compound  space group  theory  remark  result
Cl$_5$CsSrZn  C2/c  r2SCAN+rVV10  -  energy above hull (E$_{hull}$) 69 meV atom⁻¹; cohesive energy per atom 3.57 eV per atom; ρ 2.92 g/cc
CrNi5Sb  P4/mmm  r²SCAN  -  Cr atomic magnetic moment μ(Cr) 2.49 μB
Ca$_2$CuO$_6$Ta  P2$_1$/m  r²SCAN  -  average partial charge on calcium by Bader partitioning 1.61 e; average partial charge on copper by Bader partitioning 1.32 e; average partial charge on tantalum by Bader partitioning 2.98 e; average partial charge on oxygen by Bader partitioning -1.25 e
Lu2In  P63/mmc  r²SCAN  -  ε″ (interband, 3 eV) 9.7; ε″ (interband, 5 eV) 7.4
I$_5$K$_2$Pr  Pnma  r2SCAN+rVV10  4f levels left out  energy above hull (E$_{hull}$) 0.0 meV atom⁻¹; ρ 4.50 g/cc; E$_{form}$ (SOC) -1.687 eV per atom
BBa$_3$O$_7$P  P6$_3$mc  GW (G0W0 from r2SCAN)  -  computed smallest direct gap 5.85 eV; quasiparticle weight at the valence band maximum 0.78; spectral weight of the quasiparticle peak at the CBM 0.87; computed band gap with SOC 5.86 eV; computed SOC-corrected minimum direct gap 5.86 eV
AgLa$_2$Sn  P4/mmm  r²SCAN  -  Drude plasma frequency 3.16 eV; rms Fermi velocity ⟨v_F²⟩^(1/2) 4.00 ×10⁵ m/s; ρ·λ 21.8 ×10⁻¹⁶ Ω m²; ħω_p,min 2.88 eV; maximum plasma frequency 3.29 eV; ρ$_{0λ}$ along the best axis 20.4 ×10⁻¹⁶ Ω m²
A15 GeNb$_3$  -  r²SCAN  -  position of the reflectivity dip 430 nm; reflectance at the dip 53 %
CuNiP$_2$Sr$_2$  P$\bar{6}$m2  r²SCAN  -  elastic stiffness C11 163 GPa; elastic stiffness C12 57.8 GPa; elastic stiffness C13 38.0 GPa; elastic stiffness C33 124 GPa; elastic stiffness C44 42.4 GPa
Fe$_4$KRbS$_6$  Amm2  r2SCAN shifted to the HSE06 gap  -  index of refraction along a at a wavelength of 589 nm 2.96; refractive index n$_b$ at 589 nm 2.87; RI at 589 nm (along c) 2.34
Au$_2$BaCa$_2$  Cmc2$_1$  r²SCAN  -  computed E$_{gap}$ 0.00 eV
Ga$_3$IrMg$_2$  P6$_3$/mmc  r²SCAN  metallic, and in good metals electrons carry most of the heat  B/G 2.20; speed of sound (longitudinal) 4.80 km s⁻¹; S-wave velocity V$_S$ 2.55 km s⁻¹; Debye velocity 2.85 km s⁻¹; θ$_{Debye}$ 335 K; minimum lattice thermal conductivity 0.86 W m⁻¹ K⁻¹
RbAmTe2  P63/mmc  r2SCAN+rVV10  -  ΔE$_f$ -1.42 eV per atom
AcO$_2$SbSe  Cmcm  r²SCAN  -  density of states effective mass for electrons 0.77 m_e; effective density of states at the conduction band edge at 300 K 1.7e+19 per cm³; ΔE to next CB 0.81 eV; hole effective mass m$_h$* 1.1 m_e; valence band DOS mass 6.3 m_e; valence band effective density of states N$_v$ at 300 K 3.9e+20 per cm³
SrIn2NpBr8  P2/m  r2SCAN+U  -  energy above hull (E$_{hull}$) 128 meV atom⁻¹; ρ 4.19 g/cc
C5H4INO  Pna21  r2SCAN+rVV10  -  electron band mass 11.00 m_e
CaCuLaSi$_3$  Fmmm  r²SCAN  metallic, and in good metals electrons carry most of the heat  electronic heat conductivity λ$_e$ at 300 K by the Wiedemann–Franz–Lorenz law 16 W m⁻¹ K⁻¹; B/G 1.37; speed of sound (longitudinal) 6.16 km s⁻¹; S-wave velocity V$_S$ 3.74 km s⁻¹; Debye velocity 4.14 km s⁻¹; θ$_{Debye}$ 447 K; minimum lattice thermal conductivity 1.0 W m⁻¹ K⁻¹
Cu$_6$NiZn  P4/mmm  r²SCAN  -  computed E$_{gap}$ 0.00 eV
GaIrLaO$_6$  P$\bar{3}$1c  r²SCAN  -  mean atoms-in-molecules (AIM) basin volume for La 19.3 Å^3; mean atoms-in-molecules (AIM) basin volume for Ga 7.0 Å^3; mean atoms-in-molecules (AIM) basin volume for Ir 10.6 Å^3; mean atoms-in-molecules (AIM) basin volume for O 13.8 Å^3
MgRh$_4$Zn$_8$  I4/mmm  r²SCAN  -  reflectivity at 450 nm 42 %; reflectivity at 550 nm 48 %; reflectivity at 633 nm 56 %; reflectivity at 650 nm 58 %
ZrNbC2  R-3m  r²SCAN  -  reflectivity at 450 nm 40 %; reflectivity at 550 nm 31 %; reflectivity at 633 nm 28 %; reflectivity at 650 nm 28 %
KNa$_2$NiO$_2$  P2$_1$/c  r2SCAN shifted to the HSE06 gap  -  refractive index n$_b$ at 589 nm 1.76; refractive index at 589 nm at 8° to the c axis 1.77; index of refraction at 589 nm approximately perpendicular to the bc-plane 1.82
K3NaNp2Te6  C2/m  r2SCAN+rVV10  -  V/N 35.9 Å³/atom
CHfSeZr  P$\bar{3}$m1  r²SCAN  -  normalized first moment of the occupied Se 4p projected density of states about E$_F$ -4.93 eV